La2Rh3InGe4 (P-4m2) by r²SCAN => EFG tensor eigenvalue V_zz for La 4.51 ×10²¹ V/m², EFG asymmetry parameter η at the La site 0.67, absolute value of eQV_zz/h at the lanthanum nucleus 22.5 MHz, highest-frequency La NQR line 4.59 MHz, EFG tensor eigenvalue V_zz for In -4.18 ×10²¹ V/m², EFG asymmetry parameter η at the In site 0.00
Ag4 Mg5 Pt1 (No. 123) by r²SCAN => bare Drude plasma energy 7.72 eV, lowest of the three principal unscreened plasma energies 7.30 eV, lowest plasmon excitation energy 7.84 eV, plasmonic FOM (−Re ε/Im ε) at 633 nm 1.2, percentage of solar radiation absorbed by an opaque slab 18 %, visible light transmittance of a 10 nm film 28 %